With PBE0-D3(BJ), we obtain for gaseous GaH2Cl a Ga-L bond length (L bound through H) of 1.540 angstrom, a Ga-L bond length (L bound through Cl) of 2.142 angstrom, a central Ga atomic charge from intrinsic atomic orbitals of 0.64 e and a net Bader charge on the Ga center of 1.31 e.